Calculated properties

| compound | space group | case | method | remark | result |
|---|---|---|---|---|---|
| YCoGe2 | Cmcm | (001) surface, 6.1 Å film | r2SCAN | doubtful: it includes the strain energy of another functional's geometry | surface energy 1.23 J/m² |
| BeOsSi | No. 107 | - | SG4 | - | effective mass of electrons 0.51 m_e |
| In2GaAl3N6 | Pm | Si substituting for N (site 2 of 6), 4.17% Si | PBEsol | - | total spin moment per cell 1 Bohr magnetons; highest spin moment of any atom 0.198 Bohr magnetons |
| YMnGe | No. 129 | - | HSE06 | - | magnetization M 1.21 μ_B/atom |
| Zr3AuC | No. 63 | - | PBEsol | - | Debye temperature (elastic) 360.4 K |
| (0 1 0) AuCoS2 surface | No. 13 | film 13.2 angstroms in thickness | r2SCAN | - | mean nearest-neighbor separation 2.231 Å; distance between the top and bottom atomic planes of the slab 11.70 Å; shortest interatomic distance d_min 2.119 Å |
| BaRh2SnAs | No. 107 | phosphorus on the arsenic site (PAs), 1/5 substitution | BEEF-vdW | doubtful: it includes the strain energy of another functional's geometry | substitution energy E_sub -0.52 eV |
| Na2LiRhH6 | No. 225 | magnesium on the lithium site (MgLi), 1/4 substitution | GAM | doubtful | substitution energy E_sub 1.60 eV |
| AgAl | Pmmn | - | TM | - | electronic density of states near the Fermi level (within about 0.2 eV) 0.241 states/eV per atom; average band velocity magnitude at EF 8.565 10⁵ m/s |
| InSbSe3 | - | Pb substituting for In in a sheet, 25% Pb | HSE06 | - | calculated E_LUMO − E_HOMO 0.000 eV |
| SrPtO3 | No. 63 | neutral hydrogen interstitial (H_i), 30-atom simulation cell | TM | - | total spin moment per cell 0.998 Bohr magnetons; highest spin moment of any atom 0.286 Bohr magnetons |
| Ta4NiPt | I422 | - | EAM (force field) | - | Debye temperature (elastic) 234.9 K |
| Al8N7P | No. 8 | - | HSEsol | - | calculated largest energy gap near the Fermi level 1.360 eV; calculated E_LUMO − E_HOMO 1.360 eV |
| In2MnNiO6 | P21/c | (010) surface, 10.6 Å film | PBEsol+U | - | magnetization M 0.50 μ_B/atom |
| Na4FeO3 | No. 9 | neutral iron self-interstitial (Fe_i), 48-atom simulation cell | DD-RSH-CAM | doubtful | calculated largest energy gap near the Fermi level 0.915 eV |
| Au2CuSn4 | C2/m | (110) surface, 7.7 Å film | HSE06 | - | work function Φ 4.28 eV |
| ordered Sn2.5Si0.5N4 | No. 166 | - | AM05 | - | effective mass of electrons 0.13 m_e |
| V3AlC2 | No. 194 | neutral hydrogen interstitial (H_i), relative to the pure elements, supercell of 48 atoms | MS-B86bl | doubtful: it includes the strain energy of another functional's geometry | E_f 0.60 eV |
| CaTlSbCl6 | P312 | (11-20) surface, 10.5 Å film | r2SCAN | - | ionization energy 6.91 eV |
| Ag5Al3 | No. 115 | - | r2SCAN | - | electronic density of states near the Fermi level (within about 0.4 eV) 0.251 states/eV per atom |
| Y3NiCu2Al3 | No. 189 | - | PET-OMat-S (machine-learned potential) | - | polycrystalline shear modulus in the Voigt-Reuss-Hill approximation 30.55 GPa; isotropic Young's modulus in the Voigt–Reuss–Hill (VRH) scheme 81.49 GPa; single-crystal elastic constant C11 126.1 GPa; single-crystal elastic constant C12 45.18 GPa; single-crystal elastic constant C13 76.54 GPa; single-crystal elastic constant C33 87.73 GPa |
| barium disilicide | No. 212 | rhenium on the silicon site (ReSi), 1/16 substitution | PBEsol | - | substitution energy E_sub 1.93 eV |
| (0 0 1) Co2Ni surface | No. 141 | film 20.7 angstroms in thickness | r2SCAN | doubtful: it includes the strain energy of another functional's geometry | surface energy 2.44 J/m² |
| Pd3NiSb8 | R-3 | (0001) surface, 11.1 Å film | HSE06 | - | work function Φ 4.55 eV |
| VOF | Pnma | (100) surface, 10.5 Å film | PBEsol+DMFT | - | calculated energy band gap 2.15 eV |
| Sb3Se4 | - | neutral Se vacancy (6-fold site) in a sheet, 28-atom cell | HSE06 | doubtful: the average over energy may be far from the value at the Fermi level itself, and can even change the other way | electronic density of states near the Fermi level (within about 0.4 eV) 0.118 states/eV per atom |
| (11-20) FePt2Au surface | No. 166 | film 5.5 angstroms in thickness | HSE12s | - | work function Φ 4.87 eV |
| (0 0 1) niobium(III) oxide surface | No. 15 | film 9.2 angstroms in thickness | r2SCAN | - | electronic density of states near the Fermi level (within about 0.2 eV) 0.542 states/eV per atom |
| ZrTi2N4 | No. 63 | selenium on the nitrogen site (SeN) (next to 2 Ti and 2 Zr), 1/24 substitution | PBEsol | - | electronic density of states near the Fermi level (within about 0.4 eV) 0.101 states/eV per atom |
| Rb3MoSe4 | No. 217 | - | HSEsol | - | magnetization M 0.12 μ_B/atom |
| Ge5Si7 | P-4m2 | neutral Ge interstitial, 48-atom cell, Ge-rich | PET-MAD-S 1.6 (machine-learned potential) | - | E_f 3.99 eV |
| YZn2Ga | P63/mmc | (10-10) surface, 3.7 Å film | PET-OMat-S (machine-learned potential) | - | surface energy 1.21 J/m² |